Ti2WMoSi4 [No. 25], biaxial ε∥ = +3%, (001) plane by MACE-MPA-0 (machine-learned potential) (remark: doubtful: it relaxed to a cell whose proportions differ from the given one's by over 8%) → volume per atom 14.6 Å³ per atom
MgSiNi3 [No. 221] by PBE → volume per atom 15.2 Å³ per atom
zinc-blende AlP [No. 216] by vdW-DF2 → volume per atom 22.1 Å³ per atom
MgFeO2 [R-3m], +0.8% biaxial strain in the (0001) plane by PET-OMat-S (machine-learned potential) → volume per atom 10.2 Å³ per atom